First-principles data

Crystal  Space group  Functional  Heat of formation [eV per atom]
cesium dysprosium zinc telluride (CsDyZnTe3)  Cmcm  HSE06, corrected for spin-orbit coupling  -1.28